Within PET-OMAD-S (machine-learned potential), tetragonal Al2Ru4Sc5Lu (I4/mmm) is found to have a formation energy of -0.55 eV/atom. Within vdW-DF2, a 2D sheet of orthorhombic AlGeTe3 (Cmc2_1) (1 monolayer) (remark: doubtful: it includes the strain energy of another functional's geometry) is found to have a formation energy of -0.14 eV/atom. monoclinic YLaNa2S4 (P2/m) was studied in optB88-vdW (remark: doubtful: it includes the strain energy of another functional's geometry), where its formation energy equals -2.15 eV/atom. hexagonal PdY2As2 (P6_3mc) was studied in PET-OMat-S (machine-learned potential), where its formation energy equals -1.32 eV/atom. Within PET-OMat-S (machine-learned potential), a 2D sheet of hexagonal CaC12 (P6/mmm) (1 monolayer) (remark: doubtful: it includes the strain energy of another functional's geometry) is found to have a formation energy of -0.12 eV/atom. Within PET-OMat-S (machine-learned potential), Zr2Si2TeSe (P4mm) is found to have a formation energy of -0.94 eV/atom. tetragonal CuAu2Ta (P4mm) was studied in rev-vdW-DF2 (remark: doubtful: it includes the strain energy of another functional's geometry), where its formation energy equals -0.02 eV/atom. A 2D sheet of monoclinic WSeTe (C2/m) (1 monolayer) was studied in HSE06+D3(BJ) (remark: doubtful: it includes the strain energy of another functional's geometry), where its formation energy equals -0.17 eV/atom. Within PET-OMat-S (machine-learned potential), orthorhombic Al4OsFe (Pmc2_1) is found to have a formation energy of -0.37 eV/atom. Within SevenNet-0 (machine-learned potential), rhombohedral CrV4 (R-3m) is found to have a formation energy of -0.07 eV/atom. monoclinic Hg5S3Se2 (C2) was studied in TM (remark: doubtful: it includes the strain energy of another functional's geometry), where its formation energy equals -0.11 eV/atom. Within DFT-r2SCAN, tetragonal Sc4SiPS2 (I-4m2) is found to have a formation energy of -1.75 eV/atom.